Compound & Space group & Method & Mixing energy relative to Cs2TaCl6 and K2TaCl6 in the Fm-3m structure [meV atom⁻¹] \\
\hline
CsKTaCl6 & I-4m2 & PBE & 5.681 \\